Simulation summary

Sc2AsSe (No. 166), constrained to the Sc2AsS lattice by DFT-r2SCAN → bulk resistivity × MFP, basal plane 13.25 10⁻¹⁶ Ω m², ρλ along the c-axis 15.19 10⁻¹⁶ Ω m²